DFT results

According to LC-ωPBE-D3(BJ)/SMD//B3LYP-D4, cleavage of Hf-O in Hf(OH)₃-OY(OH)₂(H₂O) (cluster model for doped/mixed HfO₂) by HF, in water (3 added explicit waters, c(etchant) = 1 mol/L, via initial addition of the new group to the metal) (remark: this method missed its lab check; the change with temperature is unreliable; a structure keeps a stray imaginary mode; the metal has fewer neighbors than in many solids, so may react far more easily than its film; the metal may hold too few waters; ωB97M-V's barriers on metals are below measured ones; forms with a further bridge, which can be much lower, were left out) has a lg(k/s⁻¹) per bond from Eyring theory at 80 °C and c(etchant) = 1 mol/L of 5.0. According to ωB97M-V/C-PCM//B3LYP-D4, the aqueous cleavage of the Si-O bond of Si(OH)3-OSi(OH)2F (a cluster model of SiO2) by HF (3 further explicit waters, etchant at 1 mol/L, associative path) (remark: this method missed its lab check; the change with temperature is unreliable) has a lg(k/s⁻¹) per bond from Eyring theory at 80 °C and c(etchant) = 1 mol/L of 2.7. According to r2SCAN-D4/SMD//B3LYP-D4, the aqueous cleavage of the Si-N bond of SiF3-NHCH3 (a cluster model of SiCN) by water (3 further explicit waters, in pure water, associative path) (remark: this method missed its lab check; the change with temperature is unreliable; ωB97M-V's Si-N barriers are far below those from measured etch rates) has a log10(k_Eyring/s⁻¹) per bond at 80 °C in pure water of 6.1 and a log10(k_Eyring/s⁻¹) per bond at 160 °C in pure water of 7.5. At the ωB97M-V/C-PCM//B3LYP-D4 level, the wet-etch step in which water cleaves the Sc-O bond of Sc(OH)₂(H₂O)-OSi(OH)₃ (cluster model of Sc silicate) (hydrolytic cleavage in neat water with 3 additional explicit waters) (remark: this method missed its lab check; the change with temperature is unreliable; the metal has fewer neighbors than in many solids, so may react far more easily than its film; the metal may hold too few waters; ωB97M-V's barriers on metals are below measured ones; forms with a further bridge, which can be much lower, were left out) shows a log10(k_Eyring/s⁻¹) per bond at 80 °C in pure water of 4.4 and a log10(k_Eyring/s⁻¹) per bond at 160 °C in pure water of 5.6. At the PBE0-D3(BJ)/SMD//B3LYP-D4 level, cleavage of Si-C in SiF₃-CH₂F(aq) under acid hydrolysis by H₃O⁺, cluster model of an as-deposited or plasma-exposed low-k dielectric film (3 additional explicit water molecules, 1 M etchant, associative mechanism) (remark: this method missed its lab check; the change with temperature is unreliable; probably too high, as the hydronium must stay beside the bond) shows a lg(k/s⁻¹) per bond from Eyring theory at 80 °C and c(etchant) = 1 mol/L of -13.2 and a lg(k/s⁻¹) per bond from Eyring theory at 160 °C and c(etchant) = 1 mol/L of -10.4. At the ωB97M-V/C-PCM//B3LYP-D4 level, the oxidation of the Ge–Si bond in GeH₂(OH)-SiH₃ (a cluster model of SiGe) by aqueous H₂O₂ in the presence of F⁻ (+3 explicit H2O, [preassociated etchant] = 1 M, stepwise oxidation) (remark: this method missed its lab check; the change with temperature is unreliable; ωB97M-V's barriers for Ge and SiGe are far above those from measured etch rates) shows a decadic logarithm of the Eyring–Polanyi rate per bond in s⁻¹ at 80 °C with the pre-formed etchant complex at 1 mol dm⁻³ of 1.5. According to r2SCAN-D4/SMD//B3LYP-D4, the aqueous Zn(OH)(H₂O)₂-SH + OH⁻ reaction (Zn–S cleavage, ZnS cluster model) (hydrolytic pathway, 1 M etchant, 3 added explicit waters) (remark: this method missed its lab check; the change with temperature is unreliable; the metal has fewer neighbors than in many solids, so may react far more easily than its film; the metal may hold too few waters; ωB97M-V's barriers on metals are below measured ones) has a lg(k/s⁻¹) per bond from Eyring theory at 80 °C and c(etchant) = 1 mol/L of 3.8. According to LC-ωPBE-D3(BJ)/SMD//B3LYP-D4, H₂F₃⁻-mediated cleavage of the Si–O bond of Si(OH)₂-O in cyclic Si(OH)₂O(SiH₂O), a molecular model of strained SiO₂, in water (3 additional explicit water molecules, 1 M etchant, associative mechanism) (remark: this method missed its lab check; the change with temperature is unreliable) has a lg(k/s⁻¹) per bond from Eyring theory at 80 °C and c(etchant) = 1 mol/L of 6.7. At the r2SCAN-D4/SMD//B3LYP-D4 level, the attack of OH⁻, accompanied by N(CH₃)₄⁺, that cleaves the Ge–Si bond of Ge(SiH₃)₂(OH)-SiH₃ (a molecular model of SiGe) in water (extra explicit H2O: 3, etchant: 1 mol/L, preassociated, mechanism: associative) (remark: this method missed its lab check; the change with temperature is unreliable; ωB97M-V's barriers for Ge and SiGe are far above those from measured etch rates) shows a decadic logarithm of the Eyring–Polanyi rate per bond in s⁻¹ at 80 °C with the pre-formed etchant complex at 1 mol dm⁻³ of -1.6. According to PBE0-D3(BJ)/SMD//B3LYP-D4, the aqueous cleavage of the Si-N bond of SiCl(OH)2-NHSiH3 (a cluster model of nitride with leftover Cl) by HF2⁻ with NH4⁺ (extra explicit H2O: 3, etchant: 1 mol/L, preassociated, mechanism: associative) (remark: this method missed its lab check; the change with temperature is unreliable; ωB97M-V's Si-N barriers are far below those from measured etch rates) has a decadic logarithm of the Eyring–Polanyi rate per bond in s⁻¹ at 80 °C with the pre-formed etchant complex at 1 mol dm⁻³ of 4.7. At the ωB97M-V/SMD//B3LYP-D4 level, the cleavage of the Y–O bond by HF in water for the Y(OH)₂(H₂O)-OY(OH)₂(H₂O) cluster model of Y₂O₃ (3 added explicit waters, c(etchant) = 1 mol/L, via initial addition of the new group to the metal) (remark: this method missed its lab check; the metal has fewer neighbors than in many solids, so may react far more easily than its film; the metal may hold too few waters; ωB97M-V's barriers on metals are below measured ones; forms with a further bridge, which can be much lower, were left out) shows a lg(k/s⁻¹) per bond from Eyring theory at 25 °C and c(etchant) = 1 mol/L of 5.1. At the ωB97M-V/C-PCM//B3LYP-D4 level, the aqueous cleavage of the Al-P bond of Al(OH)2(H2O)-PH2 (a cluster model of AlP) by HCl (3 further explicit waters, etchant at 1 mol/L, its parts already together, a path on which the metal first binds the new group) (remark: this method missed its lab check; the change with temperature is unreliable; the metal has fewer neighbors than in many solids, so may react far more easily than its film; the metal may hold too few waters; ωB97M-V's barriers on metals are below measured ones) shows a decadic logarithm of the Eyring–Polanyi rate per bond in s⁻¹ at 80 °C with the pre-formed etchant complex at 1 mol dm⁻³ of 6.1.